DFT results

Within TASK, an oxygen vacancy near the a-SiO2/β-Ga2O3(010) interface (4.3 Å into the amorphous SiO2 from interface 1, at a site bonded to 2 Si) (remark: one site in one model; a metastable level in HSE06; the same calculation in HSE06 missed its lab check) is found to have a (+1/0) CTL referenced to the VBM of β-Ga2O3 of 0.70 eV. an O vacancy with 2 N in place of 2 O beside it near the interface of amorphous Al2O3 on β-Ga2O3(-201) (1.1 Å into the amorphous Al2O3 from interface 1) was studied in r2SCAN meta-GGA (remark: one site in one model; one charge is only metastable; involves a charge at which two N have bonded as N2 or its anion; the defect moves or rebonds away from this site; includes a wider rearrangement of the stack; the same calculation in HSE06 missed its lab check), where its (+3/+2) CTL referenced to the VBM of β-Ga2O3 equals -0.54 eV.